| compound | system | method | min. WBI, Co–O(ligand carboxyl) | greatest Wiberg BO of any Co–O(carboxy) bond | Wiberg bond order of the Co–N(amine) bond | lowest Co–O(H2O) WBI | maximum cobalt–water bond order (Wiberg) |
|---|---|---|---|---|---|---|---|
| [Co(C₆H₆NO₆)(H₂O)₂]⁻ in aqueous solution | distorted octahedral, quartet, ligand bound by 1 amine N and 3 carboxyl O; ligand, in any protonation state: nitrilotriacetate | ωB97M-V/SMD//B3LYP-D4 with no outer waters | 0.19 | 0.20 | 0.16 | 0.10 | 0.15 |